Computed values

transition-state theory on RPBE//r2SCAN+rVV10 run on chlorine-passivated (2×1) reconstruction of the silicon (001) surface, outside the reaction site, reaction SiH3CH3(g) → SiH2CH3* + H* (dissociative adsorption) at the two atoms of one dimer (bare Si and bare Si), 2.36 nm² cell (remark: r2SCAN+rVV10 missed its lab check on barriers) finished: log10 of the gas-surface reaction rate in s⁻¹ per free site at a reactant gas pressure of 1 Torr and 400 °C = -0.2, log10 of the gas-surface reaction rate in s⁻¹ per free site at a reactant gas pressure of 1 Torr and 600 °C = 0.3, log10 of the gas-surface reaction rate in s⁻¹ per free site at a reactant gas pressure of 1 Torr and 800 °C = 0.7, log10 of the gas-surface reaction rate in s⁻¹ per free site at a reactant gas pressure of 1 Torr and 1000 °C = 0.9
transition-state theory on r2SCAN+rVV10 run on hydroxylated (0001) surface of α-quartz SiO2 with 9.7 geminal silanol groups nm⁻², etch step (*O)2SiF2 + H2O(g) → (*O)SiF2(OH) + *OH (H2O breaking the Si-O back bond), 1.44 nm² cell (remark: this method missed its lab check on barriers) finished: log10 of the rate of passing over the activation barrier in s⁻¹ per available site, gas reactant at 1 Torr, 250 °C = -4.4, log10 of the rate of passing over the activation barrier in s⁻¹ per available site, gas reactant at 1 Torr, 600 °C = -1.9, log10 of the surface reaction rate constant in s⁻¹ at 25 °C, from the adsorbed state = -10.2, log10 of the surface reaction rate constant in s⁻¹ at 250 °C, from the adsorbed state = -0.9, log10 of the surface reaction rate constant in s⁻¹ at 600 °C, from the adsorbed state = 4.0